First-principles data

At the HSE06 level, Co incorporated on the Si sublattice (CoSi) in CrB-type zirconium monosilicide (1 of 12 replaced) shows a substitution energy of 1.92 eV.
At the r2SCAN+D3(BJ) level, an atomically thin sheet of WMoSe2Te2 (Cm) (2-layer) shows an electron effective mass of 0.49 m_e.
According to PET-MAD-S 1.6 (machine-learned potential), the (10-10) Y6PdBi2 surface (P-62m) (7.2 Å thin film) has a surface energy of 0.93 J/m2.
According to LAK, S incorporated on the Se sublattice (SSe) (site 3 of 3) in ZrMoSe3Te (P3m1) (1 of 12 replaced) has a density of states within about 0.4 eV of the Fermi level of 0.350 states/eV per atom.
According to r2SCAN+SOC, HgGa4P4Se (R3m) has a hole mass (harmonic mean over directions) of 0.298 m_e.
At the PBEsol level, C incorporated on the O sublattice (CO) (next to 1 Sn) in Ruddlesden-Popper barium orthostannate (5% C doping) shows a net spin moment of the cell of 2 μB and a largest spin moment on one atom of 1.150 μB.
At the WC level, a thin film exposing the (001) face of MoPt2 (thickness t ≈ 12 Å) shows a density of states within about 0.2 eV of the Fermi level of 0.845 states/eV per atom.
According to PBEsol, Hf5ZrCo4 (P4/mmm) has a density of states within about 0.2 eV of the Fermi level of 0.986 states/eV per atom, a spin polarisation near the Fermi level of -14.10 %, a shear modulus (Hill average) of 54.71 GPa, a Young's modulus (Hill average) of 146.4 GPa, an elastic constant C11 of 243.1 GPa and an elastic constant C12 of 120.5 GPa.
At the SCAN+rVV10 level, Nb incorporated on the Mg sublattice (NbMg) in MgBi2O6 (P42/mnm) (1 of 4 replaced) (remark: doubtful) shows a net spin moment of the cell of 0.044 μB and a largest spin moment on one atom of 0.006 μB.
According to PBEsol, a neutral Ge monovacancy (VGe) in LaTiGe3 (P63/mmc) (30 atoms per supercell, pure elements as reference) has a formation energy of 2.21 eV.
According to vdW-DF-C09, the (001) surface of Cs2Po5 (C2/m) (15.9 Å film) has an electron affinity of 2.98 eV.
At the TM level, Ru substituting for Sc in AlB2-type ScB2 (P6/mmm) (1 in 8) shows a density of states within about 0.4 eV of the Fermi level of 0.210 states/eV per atom.
According to rVV10, Ga2SeS (Cm) has a shear modulus (Hill average) of 18.89 GPa, a Young's modulus (Hill average) of 47.58 GPa, an energy of mixing from GaSe and GaS in the R3m structure of 5.009 meV/atom and a Poisson's ratio (Hill average) of 0.260.
At the PBEsol level, the (110) Co2Cu5 surface (I4/mmm) (8.8 Å thin film) shows a magnetic moment of 0.47 μB/atom.
In experiments on bulk SrRh2 (C15, Fd-3m), the band gap is 0 eV (a metal, no gap). At the r2SCAN+SOC level, the (10-10) SrRh2 surface (P63/mmc) (4.7 Å thin film) shows a calculated band gap of 0.00 eV.
At the PBEsol level, the (110) NbRh2Al3 surface (P4/mmm) (10.4 Å thin film) shows a work function of 4.62 eV.